{"formula": "amorphous 1:3:6 indium-gallium-zinc oxide", "case": "Zn atom (bonded to 4 O; 3.52 Å from the defect) at interstitial H (charge +1; as a hydroxyl; nearest metals Zn at 2.2 Å, Zn at 2.4 Å, Ga at 2.4 Å, In at 2.7 Å and Zn at 2.8 Å)", "xc": "r²SCAN", "remark": "not checked against measurements; a learned potential made the glass; without the cell's charged background, about 0.2 eV higher per unit of positive charge; with the core hole its sign may differ", "initial-state Zn 1s core-level binding energy shift relative to the Zn average in the defect-free film [eV]": 0.48, "initial-state ΔBE(Zn 1s) vs. the same atom without the defect [eV]": 0.04}
{"formula": "ferroelectric orthorhombic HfO2", "case": "native O interstitial (O_i), charge 0, at a 3-fold site of O, C1 symmetry", "xc": "r²SCAN", "oxygen–oxygen bond distance in the defect centre [angstrom]": 1.454, "net integrated spin magnetization [μB]": 0}
{"formula": "Pd5 cluster adsorbed on clean RuO2(110)", "case": "unreacted with the surface", "xc": "RPBE", "remark": "the same calculation in r2SCAN+rVV10 missed its lab check; the slab's magnetism may be an artefact", "heaped or upright minus flat-lying energy difference [eV]": -0.84}
{"formula": "amorphous 1:2:1 indium-gallium-zinc oxide", "case": "Ga atom (with a share of the trapped electrons; neighbours O at 1.89, 1.92 and 1.95 Å; nearest metal Ga at 2.46 Å; 4.03 Å from the defect) at interstitial H (charge -1; as a hydroxyl; nearest metals In at 2.7 Å, In at 2.9 Å, Ga at 3.1 Å, Ga at 3.2 Å and In at 3.2 Å)", "xc": "LAK on r2SCAN geometries", "remark": "such values missed their lab check; a learned potential made the glass; metals trap two of the electrons, and in HSE06 such forms are almost never as stable as charge +1; includes a lasting rearrangement of the glass", "C_Q (e²qQ/h) of ⁷¹Ga [MHz]": -27.8, "asymmetry parameter η of the electric field gradient tensor": 0.63}